When Y substituting for Sr in Sr2PtNSb (P4/mmm) (1 in 12) is calculated with r2SCAN+SOC, the ΔE$_{sub}$ is -0.08 eV. When a (11$\bar{2}$0)-oriented trigonal CdZn$_{2}$Se$_{2}$Te surface (P3m1) (8.4 Å thick) is calculated with r2SCAN+rVV10, the EA is 3.76 eV.